## AlCuGeS$_4$ [I$\bar{4}$, No. 82], N-for-S substitution
r2SCAN with HSE06 band edges results
ZPL (e⁻ capture at q = 0): 1.80 eV
Franck–Condon shift for electron capture at charge 0: 0.23 eV
average vibrational quantum for electron capture by a centre of charge 0: 55 meV
lower bound on the Huang–Rhys factor S for electron capture in charge state 0: 4.1
configuration-coordinate crossing-point barrier for electron capture by the 0 charge state: 2.74 eV
luminescence band maximum for radiative capture of an electron by the defect with charge 0: 1.58 eV

## ordered Mg$_{0.25}$Cd$_{0.75}$Te [Amm2, No. 38], Te on the Cd site, crystallographic site 2a located at 0, 0, 0.5
HSE06 results
charge-state transition level (+1/+2) referenced to the VBM: 0.28 eV
charge-state transition level (+1/+2) under the CBM: 1.64 eV
charge-state transition level (0/+1) referenced to the VBM: 0.52 eV
charge-state transition level (0/+1) under the CBM: 1.39 eV
charge-state transition level (−1/0) referenced to the VBM: 1.52 eV
charge-state transition level (−1/0) under the CBM: 0.40 eV

## B2 caesium chloride, (211)-oriented surface, terminated by a half layer of CsCl, with CsCl beneath, from the bulk band edges
HSE06 results
conduction band minimum below the vacuum level: -0.06 eV

## SrCaF4 [R-3m], interstitial F
r2SCAN with HSE06 band edges results
charge-state transition level (0/+1) referenced to the VBM: 0.91 eV
charge-state transition level (0/+1) under the CBM: 8.13 eV
charge-state transition level (−1/0) referenced to the VBM: 1.97 eV
charge-state transition level (−1/0) under the CBM: 7.07 eV